Simulation summary

reaction Ru(hfac)2(CO)2* → Ru(CF3C(O)CC(CF3)O)(hfac)(CO)2* + H* on Ru(0001) precovered with 3.8 CO per nm², 1.59 nm² cell, hfac: hexafluoroacetylacetonate / harmonic transition-state theory on RPBE//rev-vdW-DF2 (remark: the barrier may be too high, as the path starts above the reactants' lowest state; any barrier to entering the layer is left out; may be too fast, as any rise to the separated fragments isn't counted) / log10 of the unblocked reaction probability per gas-surface encounter at 300 °C (no blocking by the layer) -41.7
the reaction HCOOH* → CHOH* + O* on Mo(321) precovered with 1.8 acac per nm², 1.67 nm² cell, acac: acetylacetonate / harmonic transition-state theory on RPBE//rev-vdW-DF2 (remark: the layer has a lower arrangement that the search missed; any barrier to entering the layer is left out) / log10 of the unblocked reaction probability per gas-surface encounter at 300 °C (no blocking by the layer) -4.9